Simulation summary

Calculations on the (110) surface of Pd$_4$Au$_5$ (I4/mmm) (film thickness 12.0 Å) with LDA yield a density of electronic states g(E) within roughly 0.2 eV on either side of the Fermi level of 0.789 states/eV per atom. Calculations on the N$_{\mathrm{P}}$ defect (site 3 of 4) in ordered In$_{0.125}$Ga$_{0.875}$P (Amm2) (on 1 of 16 sublattice sites) with HSE06 (remark: doubtful: it includes the strain energy of another functional's geometry) yield an energy of substitution of 1.54 eV. Calculations on Ba$_6$As$_4$BiSb (P31m) with PBEsol yield a bulk modulus of 34 GPa. With HSE06, we obtain for the S$_{\mathrm{O}}$ defect (site 4 of 4) in SrAl$_4$O$_7$ (C2/c) (on 1 of 14 sublattice sites) a lattice parameter a of 13.38 Å, a cell parameter along the b axis of 9.098 Å, a c-axis lattice parameter of 5.621 Å, an avg. dopant–NN distance (3 neighbors) of 2.261 Å and a ΔV/V (per-atom volumes) of 3.968 %. When undoped Cu2ZnSnSe4 (kesterite, I-4) is measured, the band gap is 1.05 eV (direct, at zone centre, diffuse reflectance and transmission). With PBE0, we obtain for the Li$_{\mathrm{Cu}}$ defect in Cu$_2$ZnSnSe$_4$ (I$\bar{4}$2m) (on 1 of 10 sublattice sites) a computed widest DOS gap near the Fermi level E$_F$ of 1.433 eV and a computed energy gap between occupied and unoccupied states of 1.433 eV. With HSE06, we obtain for MgNi$_6$In$_5$ (C2/m) a computed band-gap energy of 0.00 eV. With rVV10, we obtain for an isolated sheet of CuC$_3$NH$_4$I (P$\bar{1}$) (2-layer slab) an E$_{vac}$ − E$_{CBM}$ of 3.66 eV. With PET-OMat-S (machine-learned potential), we obtain for a neutral Li interstitial in PtPbAsO6 (P312) (27-atom cell, from the pure elements) a defect formation enthalpy ΔH$_f$ of -3.48 eV. Calculations on the V$_{\mathrm{Ti}}^{0}$ defect (13-fold site) in HfTi$_4$N (P$\bar{1}$) (vs. pure elements, 36 atoms/cell) with rev-vdW-DF2 (remark: doubtful: it includes the strain energy of another functional's geometry) yield a defect formation enthalpy ΔH$_f$ of 3.07 eV. Calculations on the As$_{\mathrm{Te}}$ defect in Zn$_3$Se$_2$Te (Cc) (with 25% arsenic) with N12 yield a computed widest DOS gap near the Fermi level E$_F$ of 1.208 eV and a computed energy gap between occupied and unoccupied states of 0.000 eV. Calculations on ordered AlP$_{0.8}$Sb$_{0.2}$ (Cm) with HSE06 yield a lattice parameter a of 13.14 Å, a cell parameter along the b axis of 3.966 Å and a c-axis lattice parameter of 9.714 Å. Calculations on F substituting for C (6-fold site) in Nb2VCN2 (P3m1) (1 in 8) with r2SCAN yield an energy of substitution of -1.42 eV.